Crystal	System	Theory	Remark	Force pulling the departing fragment back (at 109.3 fs) [eV/Å]	Force pulling the departing fragment back (at 136.3 fs) [eV/Å]	Force pulling the departing fragment back (at 167.8 fs) [eV/Å]	Force pulling the departing fragment back (at 200.17 fs) [eV/Å]	Force pulling the departing fragment back (at 234.15 fs) [eV/Å]	Force pulling the departing fragment back (at 273.15 fs) [eV/Å]
(-111)-oriented hydroxylated monoclinic HfO2 with 2.3 terminal OH per nm² and 2.3 bridging OH per nm²	recoil ejection of Hf from the surface, kick along the outward normal to the Hf atom, which has 6 Hf-O bonds to the surface and lies 2.28 Å below the highest atom, 1.31 nm² cell at 0 K, one trajectory after a recoil of 22.24 eV, the departing fragment being the kicked atoms with any ligands that hung on them, less any that have broken away	r2SCAN molecular dynamics	may be off, as the trajectory didn't conserve energy well	2.80	1.12	-0.24	-0.97	1.72	-1.51